1. Sn$_3$PbSSe$_2$Te [I4/mmm]: DFT (PBEsol) (remark: doubtful: the cell and its end members may not have kept one structure) energy relative to the composition-weighted average of Sn$_4$SSe$_2$Te and Pb$_4$SSe$_2$Te in their P4/mmm forms 1.603 meV/atom